Calculated properties

Task: estimate the HSE12s result for BaCa2NP (space group P4/mmm, No. 123) (pressurized to 6 GPa).
Answer: average volume per atom 22 Å^3/atom